Simulation summary

HSE06 on r2SCAN geometries run on amorphous Ga-Zn mixed oxide with a molar Ga-to-Zn ratio of 1:1, O atom (bonded to 1 Ga and 3 Zn; 3.13 Å from the defect) at an O vacancy holding one H (charge -1; as H on metal; the missing O was bonded to 2 Ga and 1 Zn; nearest metals Ga at 1.2 Å, Ga at 1.8 Å, Zn at 2.1 Å, Ga at 3.4 Å and Ga at 3.7 Å) (remark: such values missed their lab check; a learned potential made the glass; metals trap two of the electrons) finished: ¹⁷O quadrupolar coupling constant C_Q = 2.46 MHz
r²SCAN run on amorphous In-Ga oxide (In:Ga = 2:1), O atom (bonded to 1 In and 2 Ga; 2.45 Å from the defect) at an O vacancy holding two H (charge 0; as two H on metals; the missing O was bonded to 2 In and 2 Ga; nearest metals In at 1.9 Å, Ga at 2.1 Å, In at 2.1 Å, Ga at 2.9 Å and Ga at 3.4 Å) (remark: such values missed their lab check; a learned potential made the glass; includes a lasting rearrangement of the glass) finished: ¹⁷O quadrupolar coupling constant C_Q = 5.70 MHz, electric field gradient asymmetry parameter = 0.26
r²SCAN run on amorphous In-Ga oxide (In:Ga = 1:2), O atom (bonded to 3 Ga; 2.84 Å from the defect) at an O vacancy holding one H (charge +1; as H on metal; the missing O was bonded to 3 Ga; nearest metals Ga at 1.9 Å, Ga at 1.9 Å, Ga at 2.6 Å, In at 3.2 Å and Ga at 3.3 Å) (remark: such values missed their lab check; a learned potential made the glass) finished: ¹⁷O quadrupolar coupling constant C_Q = 6.04 MHz, electric field gradient asymmetry parameter = 0.20
HSE06 on r2SCAN geometries run on In-Ga-Zn oxide (amorphous, 1:3:2 metal atomic ratio), O atom (bonded to 1 In, 1 Ga and 1 Zn; to 2 In and 1 Ga without the defect; 3.60 Å from the defect) at an O vacancy (charge 0; the missing O was bonded to 2 In, 1 Ga and 1 Zn; nearest metals In at 1.8 Å, Zn at 1.9 Å, In at 2.3 Å, Zn at 3.2 Å and Ga at 3.2 Å) (remark: such values missed their lab check; a learned potential made the glass; includes a lasting rearrangement of the glass) finished: ¹⁷O quadrupolar coupling constant C_Q = 3.95 MHz
r²SCAN run on amorphous InGaZnO₄ (a-InGaZnO₄), O atom (neighbours Ga at 1.83 Å (which has 4 O), Zn at 1.93 Å (4 O), Zn at 1.98 Å (5 O); 3.64 Å from the defect) at an O vacancy with one H 4.0 Å away (charge -1; as H on metal; the missing O was bonded to 1 In, 1 Ga and 1 Zn; the metals nearest to the vacant site are Ga at 1.4 Å, In at 1.7 Å, Zn at 2.2 Å, Zn at 3.3 Å and In at 3.5 Å) (remark: such values missed their lab check; a learned potential made the glass; metals trap two of the electrons, and in HSE06 such forms are almost never as stable as charge +1) finished: ¹⁷O quadrupolar coupling constant C_Q = 4.47 MHz, electric field gradient asymmetry parameter = 0.36
HSE06 on r2SCAN geometries run on In-Ga-Zn oxide (amorphous, 2:3:1 metal atomic ratio), O atom (bonded to 2 In and 2 Ga at 1.94 to 2.37 Å), defect-free, melt-quenched sample 8 (remark: such values missed their lab check; a learned potential made the glass) finished: ¹⁷O quadrupolar coupling constant C_Q = 1.82 MHz
LAK on r2SCAN geometries run on amorphous In-Zn mixed oxide with a molar In-to-Zn ratio of 1:5, O atom (bonded to 4 Zn; 3.44 Å from the defect) at interstitial H (charge +1; as a hydroxyl; nearest metals Zn at 2.2 Å, Zn at 2.4 Å, Zn at 2.4 Å, Zn at 2.7 Å and In at 2.7 Å) (remark: such values missed their lab check; a learned potential made the glass; includes a lasting rearrangement of the glass) finished: ¹⁷O quadrupolar coupling constant C_Q = -2.73 MHz
HSE06 on r2SCAN geometries run on amorphous Ga-Zn mixed oxide with a molar Ga-to-Zn ratio of 1:2, O atom (bonded to 1 Ga and 3 Zn; to 1 Ga and 2 Zn without the defect; 3.22 Å from the defect) at interstitial H (charge -1; as H on metal; nearest metals Zn at 1.6 Å, Zn at 2.0 Å, Zn at 2.4 Å, Ga at 2.5 Å and Ga at 2.9 Å) (remark: such values missed their lab check; a learned potential made the glass; usually not the lowest form at this charge; includes a lasting rearrangement of the glass) finished: ¹⁷O quadrupolar coupling constant C_Q = 3.75 MHz